DFT results

| compound | functional | remark | forward activation barrier from the adsorbed reactant [eV] |
|---|---|---|---|
| elementary step CH$_{3}$CH$_{2}$CH$_{2}$CH* → CH$_{3}$CH$_{2}$CH$_{2}$C* + H* on the Si-terminated (210) surface of HfSi (cell with b < c < a) | r²SCAN+rVV10//rev-vdW-DF2 | the same calculation in rev-vdW-DF2 missed its lab check | 1.22 |